{"compound": "TiAl", "space_group": "P4/mmm, no. 123", "system": "sulfur diffusing interstitially, parallel to [001], where diffusion is fastest, H2S and H2 partial pressures of 1 bar each, dilute-solution approximation, ignoring compound formation", "method": "RPBE + harmonic transition-state theory on rescaled r2SCAN geometries and vibrations", "remark": "not checked against measurements; run without spin, though r2SCAN would give the crystal moments", "log₁₀[Φ/(atoms m⁻¹ s⁻¹)] at 100 °C": -15.2, "log₁₀[Φ/(atoms m⁻¹ s⁻¹)] at 400 °C": 0.6, "log₁₀[Φ/(atoms m⁻¹ s⁻¹)] at 800 °C": 8.0}
{"compound": "polar orthorhombic (Pca21) ZrO2 with In on 6.25% of the cation sites and compensating vacancies on 1.56% of the O sites", "system": "(111) film at -2% biaxial strain, one quasi-random Zr30In2O63 cell", "method": "r2SCAN+rVV10", "effective coordination number (ECN) of In": 6.3, "average bond length of In [Å]": 2.175, "effective coordination number (ECN) of Zr": 6.7, "average bond length of Zr [Å]": 2.131, "effective coordination number (ECN) of O": 3.4, "average bond length of O [Å]": 2.132}
{"compound": "hexagonal wurtzite GaN", "system": "(0001) film, -2% biaxial strain, homogeneous polarization switching via the h-BN-like structure", "method": "LDA", "ferroelectric polarization Ps along c, half of the total reversal 2P_s [μC cm⁻²]": 145.2}
{"compound": "aqueous conversion of [Bi(H2PO4)(OH)(H2O)4]⁺ (pentagonal pyramidal, singlet, ligand bound by 1 phosphoryl O, protonated at phosphoryl O ×2) to [Bi(HPO4)(H2O)4]⁺ (octahedral, singlet, ligand bound by 2 phosphoryl O, protonated at phosphoryl O)", "system": "balanced by liquid water; ligand, in any protonation state: phosphate", "method": "r2SCAN-D4/SMD//B3LYP-D4 with no outer waters", "remark": "not checked against measurements", "ΔG⦵ at 25 °C [kJ mol⁻¹]": 15.7}
{"compound": "diamond cubic Si", "system": "Si_{i} defect, charge -1, spin 1/2, about C2v symmetry, nucleus: Si with 4 Si at 2.35 to 2.37 Å, 5.25 Å from the atom with the most spin, mean of 4 alike", "method": "DD-PBE0 on HSE06 geometries", "remark": "probably depends on the cell's size; sensitive to the k-mesh; rough, as it's sensitive to the k-mesh; the isotropic part lacks core polarization", "isotropic hyperfine constant a(²⁹Si) [MHz]": -3.51, "A_dip(²⁹Si) (A∥ = A_iso + 2A_dip) [MHz]": -1.40}
{"compound": "H-covered Si(001)-2×1", "system": "reaction GeH3SiH3(g) + H* → GeH3* + SiH4(g) (exchange with a surface group; the molecule's Ge atom gives one of its own H atoms to the leaving group, and takes the surface's) at a surface Ge atom next to Ge, 2.36 nm² cell", "method": "HSE06-D3(BJ)//r2SCAN+rVV10", "remark": "not checked against measurements", "initial-state adsorption energy ΔE_ads (negative if energetically favourable) [eV]": -0.53, "reaction energy after byproduct desorption, relative to the separated reactants [eV]": -0.50, "relative energy of the adsorbed product state before desorption (separated reactants = 0) [eV]": -0.73, "desorption energy of the gas-phase product [eV]": 0.22}
{"compound": "initially bare monoclinic HfO2(-111), then modified (O replaced by 2 Br: 0.8 per nm²)", "system": "recoil ejection of Br from the surface, single recoil event of 5.881 eV, Br knocked outward at 0° to the surface normal, starting 0.20 Å below the highest atom, 2 Br-Hf bonds to the substrate, 1.31 nm² supercell at 0 K", "method": "r2SCAN molecular dynamics", "remark": "the fragment may still share charge with the slab where its flight was stopped", "vertical rise Δz of Br at 129.37 fs [Å]": 3.51}
{"compound": "amorphous phase of InGaZnO4 (3 K/ps quench)", "system": "Zn atom (bonded to 4 O and 1 H; to 4 O without the defect; 1.87 Å from the defect) at interstitial H (charge -1; as H on metal; nearest metals Ga at 1.7 Å, Zn at 1.9 Å, Ga at 2.4 Å, Ga at 2.6 Å and Ga at 3.2 Å)", "method": "LAK on r2SCAN geometries", "remark": "such values missed their lab check; a learned potential made the glass; usually not the lowest form at this charge", "C_Q(⁶⁷Zn) [MHz]": 10.1}
{"compound": "single gas-phase pair of neutral B and Ba atoms", "system": "collision: head-on, energy: CM frame, electronic state: lowest found", "method": "scalar-relativistic LDA", "remark": "not checked against measurements", "distance of closest approach at 1 eV [Å]": 1.750, "distance of closest approach at 3 eV [Å]": 1.626, "distance of closest approach at 10 eV [Å]": 1.401, "distance of closest approach at 30 eV [Å]": 1.162, "distance of closest approach at 100 eV [Å]": 0.879, "distance of closest approach at 300 eV [Å]": 0.631}
{"compound": "amorphous Ga-Zn oxide (Ga:Zn = 1:1)", "system": "O atom (bonded to 2 Ga and 1 Zn; 3.14 Å from the defect) at an O vacancy (charge +2; the missing O was bonded to 2 Ga and 2 Zn; nearest metals Ga at 2.5 Å, Zn at 2.6 Å, Zn at 3.0 Å, Ga at 3.1 Å and Zn at 3.1 Å)", "method": "r²SCAN", "remark": "such values missed their lab check; a learned potential made the glass", "¹⁷O NMR quadrupolar coupling parameter C_Q [MHz]": 4.78, "asymmetry ηQ of the quadrupole coupling tensor": 0.57}
{"compound": "attack of HF2⁻, accompanied by NH4⁺, that cleaves the Si–Ge bond of SiH2(GeH3)-GeH3 (a molecular model of SiGe) in water", "system": "associative route in 1 M pre-associated etchant with 3 extra explicit solvent waters, an alternative to the lowest-lying route located", "method": "r2SCAN-D4/SMD//B3LYP-D4", "remark": "this method missed its lab check; ωB97M-V's barriers for Ge and SiGe are far above those from measured etch rates", "effective activation Gibbs energy at 25 °C (maximum rise above the lowest preceding minimum, reactants included) [kJ mol⁻¹]": 88.9}
{"compound": "ferroelectric Pca2_1 Hf0.5Zr0.5O2(001) film sandwiched between W(110) electrodes under short-circuit conditions", "system": "8 cation planes thick, ordered alloy, bcc W strained to fit the film, abrupt single-domain model, polarization counted from cubic fluorite, with Ti in place of all the outermost cations at its top interface, polarized toward the top interface", "method": "PBEsol with a finer k-mesh on r2SCAN+rVV10 geometries", "remark": "the same calculation in HSE06 missed its lab check", "EC − EF at the interface that the polarisation points away from [eV]": 1.45, "electron injection barrier at the electrode to which the polarization points [eV]": 1.68, "hole barrier height for polarization directed away from the interface [eV]": 2.61, "Schottky barrier for holes ΦBp (P toward the contact) [eV]": 2.38}
{"compound": "Ti5Si3", "space_group": "P63/mcm, no. 193", "system": "tin diffusion via vacancies, Ti-site substitutional–vacancy pair, vacancy also on the Ti site", "method": "r²SCAN", "remark": "this method missed its lab check; an upper bound", "activation energy of diffusion at a fixed vacancy concentration [eV]": 2.27}
{"compound": "amorphous In-Ga-Zn-O (In:Ga:Zn = 4:2:3)", "system": "Zn atom (bonded to 3 O; to 4 O without the defect; 2.30 Å from the defect) at an O vacancy (charge 0; the missing O was bonded to 1 In, 1 Ga and 1 Zn; nearest metals Ga at 1.5 Å, In at 1.7 Å, Zn at 2.3 Å, In at 3.2 Å and Zn at 3.4 Å)", "method": "LAK on r2SCAN geometries", "remark": "such values missed their lab check; a learned potential made the glass", "C_Q(⁶⁷Zn) [MHz]": 49.4}
{"compound": "antipolar orthorhombic (Pbca) ZrO2 doped with 12.5 cat.% B, charge-compensated by oxygen vacancies on 3.12% of the O sites", "system": "fully relaxed, single Zr28B4O62 SQS", "method": "HSE06 on r2SCAN+rVV10 geometries", "remark": "not checked against measurements", "calculated energy gap (counting any defect levels) [eV]": 5.1}
{"compound": "O-covered Ge(100) at 6.3 O atoms/nm², starting from the clean p(2×2) buckled-dimer surface", "system": "removal of one surface atom as GeO(g), 1.28 nm² slab cell", "method": "rev-vdW-DF2//r2SCAN+rVV10", "remark": "not checked against measurements; a rebuilt layer, which a real surface needn't reach; an upper bound", "energy required for removal at the least strongly held site found, any ligands being taken from the surface [eV]": 2.53}
{"compound": "gas-phase dissociation GeMe(OH)2 → GeMe(OH) + OH", "method": "r2SCAN-D4//ωB97X-D3(BJ)", "remark": "not checked against measurements", "ΔE_diss(0 K) [eV]": 2.84}
{"compound": "amorphous ternary oxide containing indium and gallium in a mole ratio of 1 to 5", "system": "Ga atom (neighbours O at 1.84, 1.88 and 1.89 Å; H at 1.58 Å; nearest metal Ga at 2.77 Å; 1.58 Å from the defect) at an O vacancy holding one H (charge 0; as H on metal; the missing O was bonded to 1 In and 2 Ga; nearest metals Ga at 1.8 Å, Ga at 2.0 Å, In at 2.1 Å, Ga at 3.6 Å and Ga at 3.6 Å)", "method": "HSE06 on r2SCAN geometries", "remark": "not checked against measurements; a learned potential made the glass; it may ionize in a larger cell; this method's Ga and In couplings were 30 to 70% too small in two measured radicals; the isotropic part lacks core polarization; this form is never the stable one in HSE06", "isotropic hyperfine parameter for ⁶⁹Ga [MHz]": 155, "⁶⁹Ga hyperfine tensor eigenvalue closest to zero [MHz]": 145, "principal value of A(⁶⁹Ga) with the second-largest magnitude [MHz]": 147, "largest-magnitude ⁶⁹Ga A-tensor principal component [MHz]": 173}
{"compound": "the aqueous cleavage of the Si-Si bond of Si(OSiH3)2(SiH3)-SiH3 (a cluster model of silicon under its native oxide) by OH⁻", "system": "3 further explicit waters, etchant at 1 mol/L, associative path", "method": "r2SCAN-D4/SMD//B3LYP-D4", "remark": "this method missed its lab check; the change with temperature is unreliable; rough, as its top isn't a saddle", "log10 of the reaction rate per bond in 1/s from the Eyring equation at 80 °C with 1 M etchant": 6.3}
{"compound": "cubic CaF2", "system": "Ti_{Ca} defect", "method": "r²SCAN", "shortest Ti–F separation, defect charge +2 [Å]": 1.90, "off-center displacement of Ti (charge state +2) [Å]": 0.25, "shortest Ti–F separation, defect charge +1 [Å]": 2.14, "off-center displacement of Ti (charge state +1) [Å]": 0.00, "shortest Ti–F separation, defect charge -2 [Å]": 2.29, "off-center displacement of Ti (charge state -2) [Å]": 0.31}
{"compound": "insertion reaction RhCl3 + SiH2 → Rh(SiH2Cl)Cl2 in the gas phase", "method": "transition-state theory with Eckart tunneling on PW6B95-D3(BJ)//ωB97X-D3(BJ)", "remark": "the same calculation in ωB97M-V missed its lab check on rates; in ωB97M-V at 300 °C it's limited by collisions, so only an upper bound; a ground state's spin is unsure; needs a change of spin, so may be far slower; overstated, as the saddle lies below the reactants; may be far slower at low pressure", "common logarithm of the limiting high-pressure second-order rate constant in cm³/(molecule·s) at 100 °C via the singlet pathway": -9.4, "common logarithm of the limiting high-pressure second-order rate constant in cm³/(molecule·s) at 200 °C via the singlet pathway": -9.3, "common logarithm of the limiting high-pressure second-order rate constant in cm³/(molecule·s) at 300 °C via the singlet pathway": -9.3, "common logarithm of the limiting high-pressure second-order rate constant in cm³/(molecule·s) at 400 °C via the singlet pathway": -9.2}
{"compound": "the gas-phase dissociative ionization e⁻ + MgH(tBu) → MgH⁺ + tBu + 2 e⁻", "method": "PBE0-D3(BJ)//ωB97X-D3(BJ)", "remark": "not checked against measurements", "Eth (thermochemical, 0 K) [eV]": 8.89}
{"compound": "the gas-phase dissociative ionization e⁻ + AlCl(NEt2) → AlCl⁺ + NEt2 + 2 e⁻", "method": "ωB97M-V//ωB97X-D3(BJ)", "remark": "not checked against measurements", "Eth (thermochemical, 0 K) [eV]": 10.93}
{"compound": "AlH(CH3)2* + RhCl(PF3)2* -> AlH(CH3)2Cl* + Rh(PF3)2* on Al/Rh-terminated RhAl (110)", "method": "rev-vdW-DF2", "remark": "this method puts whole depositions too far uphill; a bond is so stretched that an adsorbate may be little more than its pieces", "ΔEr (each adsorbed species calculated separately) [eV]": -0.91}